Simulation summary

HSE06-D3//r²SCAN+rVV10 run on atomic N adsorbed on amorphous Al2O3 with 7.2 F per nm², coverage 0.90 per nm² (remark: not checked against measurements; one small patch, and a learned potential made the glass; the surface is metastable, as it has a lower form; a bond of the surface opens) finished: adsorption energy (negative if bound) = -1.99 eV, adsorption energy relative to ½ N2 = 2.91 eV
rev-vdW-DF2 run on SiH2(NHtBu)2 adsorbed on bare CoSi2(111), ending in a Si-Co-Si trilayer, intact molecule, surface coverage 0.91 nm^-2 (remark: not checked against measurements; at best metastable, as a reacted form is lower in r2SCAN+rVV10) finished: adsorption energy (negative if bound) = -0.92 eV
RPBE//rev-vdW-DF2 run on Hdmap adsorbed on Ni/Si-terminated NiSi(010) (axes b < a < c), Hdmap: 1-dimethylamino-2-propanol (remark: the same calculation in rev-vdW-DF2 missed its lab check) finished: adsorption energy E_ads (negative = bound) = 0.10 eV, E_f (vs. CH4(g), H2O(g), NH3(g), H2(g)) = 5.73 eV
optB88-vdW//rev-vdW-DF2 run on C2H2 adsorbed on Ir(211) (remark: the same calculation in rev-vdW-DF2 missed its lab check) finished: adsorption energy E_ads (negative = bound) = -3.21 eV, formation energy with CH4(g) and H2(g) as reference states = 1.22 eV
HSE06-D3//r²SCAN+rVV10 run on MgCp2 adsorbed on bare monoclinic HfO2(-111), intact molecule, surface coverage 0.76 nm^-2 (remark: not checked against measurements; partly dissociated, with a bond stretched by over 18%) finished: adsorption energy (negative if bound) = -2.43 eV
rev-vdW-DF2//r²SCAN+rVV10 run on NH3 adsorbed on hydroxylated anatase TiO2(001) with 4.7 × 10¹⁴ terminal OH per cm², intact molecule, surface coverage 0.78 nm^-2 (remark: not checked against measurements; the real surface's reconstruction is left out; at best metastable, as a reacted form is lower in r2SCAN+rVV10) finished: adsorption energy (negative if bound) = -0.74 eV
rev-vdW-DF2//r²SCAN+rVV10 run on Pt(MeCp)Me3 adsorbed on bare InP(110), coverage 0.68 per nm², intact (remark: the same calculation in r2SCAN+rVV10 missed its lab check; partly dissociated, with a bond stretched by over 18%) finished: adsorption energy (negative if bound) = -1.01 eV
rev-vdW-DF2 run on TiCl4 adsorbed on bare W(110), coverage 0.88 per nm², intact (remark: the same calculation in r2SCAN+rVV10 missed its lab check; at best metastable, as a reacted form is lower in r2SCAN+rVV10) finished: adsorption energy (negative if bound) = -3.44 eV